* rhombohedral V3Mn2Al2 (R-3m), neutral vanadium vacancy (Vac_V) (4-fold site), pure-element reservoirs, 28-atom supercell: DFT-PBEsol defect formation enthalpy ΔH_f 1.79 eV